Simulation summary

UTlSe2F in P21/m was studied in r2SCAN+rVV10, where its magnetization M equals 0.40 μ_B/atom.

Within r²SCAN, Gd2TeO6 in P212121 is found to have a magnetization M of 0.00 μ_B/atom.

Within r²SCAN, K6PdF12 in R-3 is found to have a magnetization M of 0.11 μ_B/atom.

V2HfNa3Se6 in C2/m was studied in r²SCAN, where its magnetization M equals 0.00 μ_B/atom.